Calculated properties

aqueous cleavage of the Si-O bond of Si(OH)F2-OH by HF2⁻ with NH4⁺, 3 extra explicit H2O, [preassociated etchant] = 1 M, associative mechanism / ωB97M-V/C-PCM//B3LYP-D4 (remark: this method missed its lab check; the change with temperature is unreliable) / log10(k_Eyring/s⁻¹) per bond at 80 °C with 1 mol/L pre-associated etchant 7.1
sapphire (alumina), nearest-neighbor Hf(Al)–Zn(Al) pair, charge -1, spin 1/2, about C1 symmetry, nucleus: Al with 6 O at 1.81 to 2.00 Å, 3.27 Å from the atom with the most spin / HSE (remark: the isotropic part lacks core polarization) / a_iso(²⁷Al) 13.6 MHz / axial part b of the aluminum-27 hyperfine interaction (A∥ = A_iso + 2b) 0.69 MHz
reaction Rh(CH2CHCHCH2)(Cp)* + O* → Rh(cyclo[CCHCHCHCH])(CH2CHCHCH2)* + OH* on Rh(111) precovered with 10.2 O per nm², cell cross-section 1.57 nm^2 / RPBE//rev-vdW-DF2 (remark: the barrier may be too high, as the path starts above the reactants' lowest state; the clean surface's cell may differ in width; it binds differently on the clean surface) / difference in gas-referenced transition-state energy between the covered and clean surfaces (covered − clean) 2.01 eV
(10-10) surface of AlN with one OH group bound to each outermost aluminum atom and one hydrogen atom to each outermost nitrogen atom, N atom (in C8H25HfN4; bonded to 2 C and Hf; one of 3 alike) of reacted Hf(NMe2)4 (split into C6H18HfN3 (on O) and C2H7N (with H from the slab, with no bond to the surface)), surface concentration Γ = 1.08 nm⁻² / r2SCAN ΔSCF on r2SCAN+rVV10 geometries (remark: not checked against measurements; the surface is metastable, as it has a lower form; other products may be lower) / shift of the nitrogen 1s binding energy from that of nitrogen bonded to 2 C and one Hf in tetrakis(dimethylamino)hafnium vapour -1.30 eV / initial-state contribution to the N 1s core-level shift relative to N bonded to 2 C and Hf in gas-phase Hf(NMe2)4 -0.49 eV / screening component of ΔE_B(N 1s) vs. N bound to 2 C and Hf in TDMAH vapor -0.81 eV
HfO2 in Pca21, F on O's site next to Zr on Hf's site, in its lowest form at each charge / DD-r2SCAN (remark: the supercell may bias an open shell's anisotropy; not checked against measurements) / dE_f/dε for biaxial strain in the (001) plane, tension positive, q = 0 -50 meV/% / strain derivative of the defect formation energy under uniaxial tension along [100], charge state 0 3 meV/%
bilayer van der Waals heterostructure of MgCl2 on HfS2 with parallel AbC AbC stacking, atomic planes listed from the bottom, A/B/C for anions, layers strained to share one in-plane unit cell / rev-vdW-DF2 with spin-orbit coupling (remark: not checked against measurements) / valence-band maximum (VBM) at Γ vs. vacuum above the slab -6.358 eV / share of the VBM partial charge density in layer 1 from the bottom 100 % / share of the VBM partial charge density in layer 2 from the bottom 0.00 % / conduction band minimum at M relative to the top vacuum level -5.239 eV / fraction of the CBM state localized on layer 1 from the bottom 100 % / fraction of the CBM state localized on layer 2 from the bottom 0.00 %
an Al vacancy near the interface of Al2O3 on Al0.25Ga0.75N(0001), 6.0 Å into the Al0.25Ga0.75N from interface 1, the Ga face, (0001), of Al0.25Ga0.75N against Al2O3, at a site bonded to 4 N / r²SCAN (remark: one site in one model; a broken-symmetry spin state; the same calculation in HSE06 missed its lab check) / Hubbard U of the defect level, U_eff, with q = 0 as the middle charge state 0.89 eV
gaseous AlCl2(iPr-amd), name: dichloro(N,N'-diisopropylacetamidinato)aluminium / PBE0-D3(BJ)//ωB97X-D3(BJ) (remark: not checked against measurements) / VIE 8.20 eV / adiabatic ionization potential 7.90 eV
the gas-phase protolysis WH(O)F3 + H2 → WH2(O)F2 + HF / transition-state theory with Eckart tunneling on PBE0-D3(BJ)//ωB97X-D3(BJ) (ωB97X-V for some structures) (remark: the same calculation in ωB97M-V missed its lab check on rates) / log10(k_∞/cm³ molecule⁻¹ s⁻¹) at 100 °C -32.1 / log10(k_∞/cm³ molecule⁻¹ s⁻¹) at 200 °C -27.9 / log10(k_∞/cm³ molecule⁻¹ s⁻¹) at 300 °C -25.1 / log10(k_∞/cm³ molecule⁻¹ s⁻¹) at 400 °C -23.2
the aqueous cleavage of the Hf-O bond of Hf(OH)3-OTi(OH)3 (a cluster model of doped or mixed HfO2) by H2O2 (keeping its O-O bond), 3 further explicit waters, etchant at 1 mol/L, a path on which the metal first binds the new group / ωB97M-V/C-PCM//B3LYP-D4 (remark: this method missed its lab check; the change with temperature is unreliable; the metal has fewer neighbors than in many solids, so may react far more easily than its film; the metal may hold too few waters; ωB97M-V's barriers on metals are below measured ones; forms with a further bridge, which can be much lower, were left out) / log10 of the Eyring rate constant per bond (s⁻¹) at 80 °C and 1 M etchant 2.6
an extra Ar atom in amorphous Ti35Si22N43, mean over cells / r²SCAN (remark: not checked against measurements; a most stable site has a host atom moved to another place, and a lower one may have been missed; leaves out a cell with no converged saddle; a learned potential made the glass) / ΔZPE of the diffusion activation energy 0.00 eV
dissociation of adsorbed SiBrI2 to adsorbed SiBrI and I on Sc/Si-terminated ScSi(010) (unit cell with c < a < b) / harmonic transition-state theory on rev-vdW-DF2 (remark: this method missed its lab check on barriers; further bonds break past the saddle) / log₁₀ of the forward rate constant k_f (s⁻¹) at 200 °C 12.0 / log₁₀ of the forward rate constant k_f (s⁻¹) at 300 °C 12.0 / log₁₀ of the forward rate constant k_f (s⁻¹) at 400 °C 12.1 / log10 k_b (s⁻¹ per site, unit coverages) at 300 °C 3.0
c-boron nitride, nearest-neighbor O(N)–V(B) pair, charge q = 0, electron spin 1, symmetry ≈ C_3v / DD-PBE0 on HSE06 geometries (remark: such values missed their lab check; not corrected for spin contamination) / axial ZFS D_SS from the spin-spin interaction alone 3818 MHz / magnitude of the zero-field splitting parameter E (spin-spin contribution only) 0.00 MHz
H2O* + Cl* → HCl* + OH* on Ir(111) (7.8 Cl/nm² precoverage), cell cross-section 1.03 nm^2 / RPBE//rev-vdW-DF2 (remark: the barrier may be too high, as the path starts above the reactants' lowest state; the search may have missed a lower arrangement of the layer; it binds differently on the clean surface) / difference in gas-referenced transition-state energy between the covered and clean surfaces (covered − clean) 0.45 eV
unmodified (001) face of monoclinic-phase WO3, etch step F2(g) → F (on 1 O) + F (on 1 W) (F2 breaking its F-F bond), 1.08 nm^2 surface supercell / transition-state theory on rev-vdW-DF2//r2SCAN+rVV10 (remark: not checked against measurements; a lower path may exist) / log10 of the pseudo-first-order rate constant in s⁻¹ per free site, from the gas at 1 Torr and 250 °C 3.7 / log10 of the pseudo-first-order rate constant in s⁻¹ per free site, from the gas at 1 Torr and 600 °C 3.1
the reactant complex of the gas-phase abstraction Al(C2H5)3 + NH2 → Al(CH3CH)(C2H5)2 + NH3, doublet / ωB97X-D3(BJ) / ΔS(298 K, 1 bar) relative to separated reactants -130.7 J/(mol K) / Al–N distance for the extra bond between the two reactants 1.79 angstrom / Al-N MBO (additional reactant–reactant bond) 1.16 / Hirshfeld partial charge summed over the first reactant's atoms 0.21 e / N_α − N_β on the first reactant fragment 0.96
Al8SbAs7 in No. 216, point defect Ti(Al), ordered alloy, 16e site, 4 As neighbours at a mean 2.48 Å / HSE (remark: this method missed its lab check on levels) / zero-phonon line energy E_ZPL for capture of an electron by the defect with charge +1 1.37 eV / reorganisation energy λ for electron capture by a centre of charge +1 0.17 eV / mean phonon energy E_ph for capture of an electron by the +1 charge state 36 meV / S (Huang–Rhys, lower bound) for e⁻ capture at q = +1 4.8 / classical nonradiative multiphonon (NMP) barrier for electron capture in charge state +1 2.09 eV / peak emission energy E_em for electron capture at charge +1 (if radiative) 1.20 eV
(101)-oriented alpha-cristobalite SiO2 with a silanol number of 4.9 OH/nm2 (all single silanols), reaction O-H* + SnCl4 → O-SnCl3* + HCl (first ligand exchange), slab area 1.63 nm² per cell / HSE06-D3(BJ)//r2SCAN+rVV10 / calculated initial band gap E_g of the thin slab with its surface states 7.75 eV / ε_HOMO of the starting slab relative to the vacuum level -9.19 eV / pre-reaction slab LUMO (vs. vacuum) -1.44 eV / calculated E_LUMO − E_HOMO of the thin slab after the step (surface states counted, any volatile product removed) 5.28 eV / ε_HOMO of the product slab relative to the vacuum level after removal of any volatile product -8.81 eV / slab ε_LUMO referenced to the vacuum level (after the step, any evolved gas removed) -3.54 eV
a-In–Ga–Zn–O with cation ratio In:Ga:Zn = 3:1:2, Ga atom (bonded to 4 O; 3.09 Å from the defect) at interstitial H (charge +1; as a hydroxyl; nearest metals Zn at 2.4 Å, Zn at 2.5 Å, Zn at 2.7 Å, Zn at 2.8 Å and Ga at 3.1 Å) / LAK on r2SCAN geometries (remark: such values missed their lab check; a learned potential made the glass) / ⁷¹Ga quadrupolar coupling constant C_Q 17.4 MHz
O-capped TiN(111), 1 ML O at next-layer N sites, H on one O in three, band of the symmetric Si-C stretch of CH3 bonded to Si (one mode per cell) at the reacting site after the step O-H* + SiMe3(NMe2) → O-SiMe3* + HNMe2, supercell cross-section 0.9 nm² / rev-vdW-DF2 (remark: such values missed their lab check in r2SCAN+rVV10; an idealized termination; the product may have lower forms) / harmonic frequency 608 cm^-1
Ru in P63/mmc, cleavage through a sheet of Se on Ru sites in the (0001) plane, 3.95 Se per nm² or 1 per 4 primitive cells of the plane, neutral cell, cut between atomic planes 2.13 Å apart / RPBE on rescaled r2SCAN geometries (remark: not checked against measurements) / change in unrelaxed cleavage energy per Se atom with respect to the pristine crystal -2.31 eV / maximum traction under rigid separation (estimated at the r2SCAN peak-traction opening) 25.4 GPa / peak traction change Δσ_max/σ_max,0 relative to the pure crystal (estimated at the r²SCAN peak opening) -27.3 %
clean Co(0001), surface Co atom (bonded to 9 Co, and to C of the adsorbate; level with the adsorbate-free surface's top heavy atom) beside intact adsorbed PhSH, surface concentration Γ = 1.19 nm⁻² / PBEsol ΔSCF on r2SCAN+rVV10 geometries (remark: its lab check passed, but had no case like this; its calibration, in a metal, may not carry over; at best metastable, as a reacted form is lower; about the mean of a spin-split line) / binding energy of the Co 2p3/2 photoemission line (zero at the Fermi level, calibrated using one measured line) 778.20 eV
intralayer B interstitial in free-standing monolayer 1T-SnS2 / r2SCAN+rVV10+SOC (remark: such values missed their lab check) / ε(2+/+) − E_v -0.21 eV / E_c − ε(2+/+) 2.16 eV / (+2/+1) charge transition level relative to the vacuum level -7.32 eV
non-crystalline In-Ga oxide of metal composition In:Ga = 1:2, O atom (neighbours Ga at 1.90 Å (which has 5 O), In at 2.12 Å (5 O), In at 2.14 Å (5 O); 2.47 Å from the defect) at interstitial H (charge -1; as H on metal; nearest metals Ga at 1.6 Å, In at 2.1 Å, Ga at 2.8 Å, Ga at 2.8 Å and Ga at 2.8 Å) / r²SCAN (remark: such values missed their lab check; a learned potential made the glass; usually not the lowest form at this charge) / ¹⁷O NMR quadrupolar coupling parameter C_Q 3.17 MHz / quadrupole asymmetry parameter η 0.20